DFT results

rutile GeO2 (P42/mnm), vacancy of Ge, charge -1, spin 1/2, about Cs symmetry, nucleus: O with 1 O at 1.33 Å, part of the defect and with the most spin by r2SCAN on HSE06 geometries (remark: the state is in doubt; in a test radical the isotropic part was over 25% off the all-electron value) => isotropic ¹⁷O hyperfine coupling a -100 MHz, axial ¹⁷O hyperfine coupling b (A∥ = a + 2b) -130 MHz
a-In–Ga–Zn–O with cation ratio In:Ga:Zn = 4:1:1, Ga atom (neighbours O at 1.89, 1.96, 1.96 and 1.99 Å; H at 1.62 Å; nearest metal In at 3.21 Å; 1.62 Å from the defect) at an O vacancy holding two H (charge 0; as two H on metals; the missing O was bonded to 3 In and 1 Ga; nearest metals In at 2.2 Å, In at 2.2 Å, In at 2.2 Å, Ga at 2.3 Å and In at 3.1 Å) by r2SCAN ΔSCF (remark: not checked against measurements; a learned potential made the glass) => core-level Ga 2p binding-energy shift (relative to its element's mean in the defect-free film) -0.32 eV
a-InGaO (In:Ga = 1:1), O atom (bonded to 4 In at 2.15 to 2.23 Å), pristine structure from quench run 3 by LAK on r2SCAN geometries (remark: such values missed their lab check; a learned potential made the glass) => quadrupole coupling C_Q of ¹⁷O -2.23 MHz
fully strained Al0.25Ga0.75N epilayer on GaN(0001), Al atom (bonded to 4 N at 1.83 to 2.29 Å; 2.7 Å from the defect's centre; 1.7 Å into the Al0.25Ga0.75N from the interface at the N face (000-1) of GaN) at an N vacancy (charge +3; 0.9 Å into the GaN from the interface at the N face (000-1) of GaN) in a stack by r2SCAN ΔSCF on HSE06 geometries (remark: atoms' shifts narrowly missed their lab check; one small model of the interface; the alloy is an ordered stand-in; the frozen core made Al's shifts 12% off in test molecules) => core-level Al 2p binding-energy shift (relative to the same atom without the defect) 1.55 eV
rupture of the silicon–oxygen bond of the low-k organosilicate model compound Si(CH3)(OH)2-OSiH3 by NH3 in an aqueous medium, associative pathway, 3 additional explicit waters, etchant concentration 1 mol/L by PBE0-D3(BJ)/SMD//B3LYP-D4 (remark: this method missed its lab check) => Gibbs energy of the reactant complex relative to the separated reactants (25 °C) 20.0 kJ/mol, Gibbs energy of the first transition state relative to the separated reactants (Si-N forms, 25 °C) 61.6 kJ/mol, Gibbs energy of the intermediate relative to the separated reactants (adduct, 25 °C) 57.0 kJ/mol, Gibbs energy of the second transition state relative to the separated reactants (Si-O breaks, 25 °C) 106.2 kJ/mol, Gibbs energy of the product complex relative to the separated reactants (25 °C) 69.9 kJ/mol
single In atom on free-standing monolayer 1H-MoS2 with one S of the top layer substituted by O, adsorption from the upper side, relaxed by r2SCAN+rVV10 => Bader charge of In 0.82 e, shortest In-O distance 2.27 Å
CH3NCH2* → CH3NCH* + H* on the Si-terminated CoSi2(111) surface by harmonic transition-state theory on r2SCAN+rVV10//rev-vdW-DF2 (remark: the same calculation in rev-vdW-DF2 missed its lab check on barriers) => log10 of the forward rate constant in s⁻¹ (200 °C) 7.2, log10 of the forward rate constant in s⁻¹ (300 °C) 8.5, log10 of the forward rate constant in s⁻¹ (400 °C) 9.3, log10 of the backward rate constant in s⁻¹ (300 °C, per site at unit coverages) 5.0, log10 of the reaction probability per collision from the gas (300 °C) 0.0
Mo((CH3)3CN)(NH3) adsorbed on Mo/N-terminated β-Mo2N(001) by r2SCAN+rVV10//rev-vdW-DF2 (remark: the same calculation in rev-vdW-DF2 missed its lab check) => formation energy (against Mo(s), CH4(g), NH3(g) and H2(g)) 2.09 eV
atomic N adlayer on Al-terminated NiAl(100), 1.0 nm² surface supercell by optB88-vdW//rev-vdW-DF2 (remark: not checked against measurements) => mean formation energy per adsorbate (1.0 per nm², against N2(g)) -1.58 eV, mean formation energy per adsorbate (4.0 per nm², against N2(g)) -1.64 eV
gas-phase abstraction Ir(MeCp)(chd) + Cl → Ir(cyclo[C(CH2)CHCHCHCH])(chd) + HCl, chd: 1,3-cyclohexadiene by r2SCAN-D4//ωB97X-D3(BJ) (remark: the same calculation in ωB97M-V missed its lab check on transition metals' reaction enthalpies) => reaction enthalpy at 298 K -66.0 kJ/mol
alpha-germanium(II) telluride, gold substituting for germanium by DD-RSH-CAM (remark: this method missed its lab check) => highest stable charge 0.00 e, lowest stable charge -1 e
pristine tungsten (110) substrate, Hf atom (in Br4Hf; bonded to 4 Br, and to 4 W of the surface) of reacted HfBr4 (split into Br2Hf (on W) and 2 × Br (on W)), areal coverage of 0.88 per square nanometer by r2SCAN on r2SCAN+rVV10 geometries (remark: other products may be lower) => Bader charge of Hf (ground state) 1.45 e, Bader charge of Hf (with the core hole, counting its charge) 0.94 e, adsorbate's gain of Bader electrons with the core hole (which overstates the charge transfer) 1.39
α-cristobalite SiO2(101) surface with 4.9 single silanol groups per nm², N atom (in C10H29N4Ta; bonded to H, 2 C and Ta; donating an H bond to O; one of 2 alike) of reacted Ta(NtBu)(NMe2)3 (turned into C10H29N4Ta (with H2 from the slab, on O)), areal coverage of 0.61 per square nanometer by r2SCAN on r2SCAN+rVV10 geometries (remark: other products may be lower) => Bader charge of N (ground state) -1.25 e, Bader charge of N (with the core hole, counting its charge) -1.21 e, adsorbate's gain of Bader electrons with the core hole (which overstates the charge transfer) 0.11, range of the initial-state N 1s shifts over the like atoms (highest less lowest) 0.31 eV
gas-phase reaction MoCl5 + Si(OH)(CH3)(OSiH3)2 → Mo(OSi(CH3)(OSiH3)2)Cl4 + HCl, second reactant: a molecular model of a silanol beside a methyl; surface modeled: a low-k organosilicate by ωB97M-V//ωB97X-D3(BJ) (remark: not checked against measurements) => activation enthalpy at 298 K (from separated reactants, doublet path) -12.2 kJ/mol
threefold-coordinated Si atom with one dangling bond and three Si neighbours, near the interface between SiO2 and Si(001) (model no. 3), 0.8 Å into the Si from interface 2, total charge -1, reaction: Si-H + H in a bond of the channel → bare Si + H2 by r2SCAN (remark: one path at one site in one model; the bonds that change differ from those named; the products have a lower arrangement; the same calculation in HSE06 missed its lab check) => reverse barrier 0.43 eV
clean NiSi(010) (Pnma setting, b the shortest axis), surface Si atom (bonded to 4 Ni, and to Cl and Ti of the adsorbate; level with the adsorbate-free surface's top heavy atom; one of 2 alike) beside reacted TiCl4 (split into Cl3Ti (on Ni and Si) and Cl (on Si)), areal coverage of 0.89 per square nanometer by PBEsol ΔSCF on r2SCAN+rVV10 geometries (remark: its lab check passed, but had no case like this; the thin slab distorts; the surface is metastable, as it has a lower form; other products may be lower) => core-level Si 2p3/2 binding energy (from the Fermi level, calibrated to one measured line) 100.04 eV, core-level Si 2p3/2 binding-energy shift (relative to the substrate's own line) 0.27 eV
free-standing (100) slab of monoclinic (P21/c) ZrO2 with 6 cation layers, clean film held at +1.5% biaxial lattice strain by HSE06 on r2SCAN+rVV10 geometries (remark: not checked against measurements) => surface energy (mean of both faces, relative to the equally strained crystal) 1.57 J/m², energy relative to the bulk monoclinic (P21/c) phase without strain 488.2 meV per cation, energy of the equally strained crystal that it was cut from relative to the bulk monoclinic (P21/c) phase without strain 21.7 meV per cation, magnitude of the difference between its faces' vacuum levels 0.00 eV
Cu interstitial in a-Y2O3, +2 charge state, Fermi level at the middle of the gap, averaged over supercells using the most stable site in each by PBEsol on r2SCAN geometries (remark: not checked against measurements; a learned potential made the glass; the glass settled further in some cells) => solution energy (against bulk Cu) 1.21 eV, solution energy (against a free Cu atom) -2.87 eV
diamond cubic Si (Fd-3m), S on Si's site next to a vacancy of Si, net spin 1 μB at charge +1 and 0 μB at charge 0 by HISS (remark: the spin is unsure; other motions may carry the capture; such barriers missed their lab check, and real ones can be far lower) => Marcus capture barrier (electron capture at charge +1) 0.02 eV
the hcp Ru(0001) / 7 Cl atoms per nm² / hcp Ru(0001) junction, listed from the bottom up, close-packed rows parallel by RPBE (remark: the same calculation in r2SCAN missed its lab check; an idealized interface) => work of separation (at the weakest cut) 0.69 J/m²
gaseous TiHCl2, name: dichlorohydridotitanium by ωB97M-V without VV10//ωB97X-D3(BJ) (remark: not checked against measurements) => mean static electronic polarizability 10.0 Å³
clean C54-TiSi2(001) with adsorbed GaCl3, molecularly adsorbed at 0.64 per nm² by rev-vdW-DF2 (remark: the thin slab distorts; the surface is metastable, as it has a lower form; at best metastable, as a reacted form is lower in r2SCAN+rVV10) => shortest bond from adsorbate Cl to surface Ti 2.40 Å
h-BN-like layered hexagonal AlN (layers held flat), at its own relaxed lattice constants by r2SCAN+rVV10 (remark: not checked against measurements) => energy relative to the wurtzite phase 217.4 meV per formula unit
molybdenum (Im-3m, no. 229), compression ∥ [100], all other σij = 0 by r2SCAN => transverse strain (along [010], at 10.5% compressive strain) 3.7 %, transverse strain (along [010], at 12% compressive strain) 4.8 %
bare Cu(111) surface relative to amorphous Al2O3 with 7.2 OH nm⁻², initial uptake of HfCl4 after the inhibitor 3-hexyne (100 Pa; a full layer wherever it stays), 10 Pa precursor partial pressure by transition-state theory on r2SCAN+rVV10 (no better than guessing on published processes) (remark: this method missed its lab check on sticking probabilities; first steps on ideal surfaces, not a film's selectivity; one patch of a glass that a learned potential made; the limits are for a further step that takes 1 s or no time; the slab has a lower form; this approach missed its lab check on selectivity; uptake on Al2O3 may be too high; uptake on Cu(111) is rough) => lower limit of log10 of the uptake rate on Cu(111) over that on Al2O3 (250 °C) -10.5, lower limit of log10 of the uptake rate on Cu(111) over that on Al2O3 (350 °C) -11.3, upper limit of log10 of the uptake rate on Cu(111) over that on Al2O3 (250 °C) -0.1, upper limit of log10 of the uptake rate on Cu(111) over that on Al2O3 (350 °C) -0.3
tin-doped Hf0.5Zr0.5O2 in the polar Pca2_1 phase, Sn on 12.5% of cation sites, fully relaxed, one Hf14Zr14Sn4O64 special quasirandom structure (SQS), single-domain, x_1 along the long axis and x_3 along P, with P referenced to fluorite by r2SCAN+rVV10 (remark: not checked against measurements) => elastic constant C44 91 GPa, elastic constant C55 81 GPa, elastic constant C66 126 GPa
lanthanum- and scandium-doped Pca2_1 HfO2 with the two dopants on 3.12% and 3.12% of the cation sites respectively and 1.56% of the O sites vacant for charge compensation, fully relaxed, one Hf30LaScO63 SQS, uniform switching through the tetragonal P4_2/nmc structure by PBEsol (remark: the same calculation in r2SCAN+rVV10 missed its lab check; the tetragonal structure is distorted; real films switch at far lower fields) => intrinsic coercive field from the path's steepest slope (forward) 17.6 MV/cm, intrinsic coercive field from the path's steepest slope (backward) 13.6 MV/cm
hydroxylated monoclinic HfO2(-111), with 2.3 terminal OH and 2.3 bridging OH per nm², C atom (bonded to 3 H and C) of intact adsorbed EtCOOH, coverage 0.76 per nm² by HSE06 ΔSCF on r2SCAN+rVV10 geometries (remark: not checked against measurements; at best metastable, as a reacted form is lower) => core-level C 1s binding-energy shift (relative to C bonded to 3 H and C in gaseous EtCOOH) -0.54 eV
Sc,Ta-codoped polar orthorhombic HfO2 (Pca2₁) with 12.5% Sc and 12.5% Ta on the cation sites, stress-free, one Hf24Sc4Ta4O64 SQS, most favourable unconstrained ferroelectric reversal path identified in a cell of 32 f.u. by r2SCAN+rVV10 => volume per cation site (at the transition state) 32.51 Å³, computed band gap (at the transition state) 4.10 eV
parallel bilayer of SnSe2 on ZrSe2 with its upper layer shifted 5/6 of the cell's long diagonal from AbC CaB stacking, sites lettered from the bottom, anions in capitals, strained to a common lattice, AbC AbC is at 1/3 by r2SCAN+rVV10 (remark: not checked against measurements) => energy relative to AbC AbC stacking 55.92 meV per unit cell, interlayer spacing between the facing atomic planes 3.504 Å, electrostatic potential step (vacuum above minus below) 58.9 mV
titanium trialuminide (I4/mmm, no. 139), unsupported (001) film with a thickness of 1.93 nm, made, D022 structure, 9 atomic layers, both faces Al-terminated, 300 K, current along [110] by PBEsol on rescaled r2SCAN geometries (remark: not checked against measurements) => ballistic conductance per width 7.88 G₀/nm, ballistic conductance per cross-sectional area 0.318 ×10¹⁵ S/m², ratio to the bulk's ballistic conductance per area 0.648, ratio to the bulk's conductivity (at the same constant relaxation time) 0.491
low-density non-crystalline InGaZnO4 (mass density 5.53 g/cm³), O atom (neighbours Ga at 1.86 Å (which has 4 O), Zn at 1.88 Å (4 O), Zn at 1.98 Å (4 O)), pristine structure from quench run 5 by r2SCAN ΔSCF (remark: not checked against measurements; a learned potential made the glass) => core-level O 1s binding-energy shift (relative to its element's mean in the defect-free film) -0.15 eV